cubic gallium monoarsenide, Cu_Ga–Se_As pair, charge -1, atom: Se with 1 Cu at 2.46 Å and 3 Ga at 2.50 Å, part of the defect; PBEsol ΔSCF on r2SCAN geometries (remark: such values missed their lab check, which had only other elements; one k-point can split like atoms by about 0.3 eV); Se 3d core-level shift with respect to Se_As in the +1 charge state -0.64 eV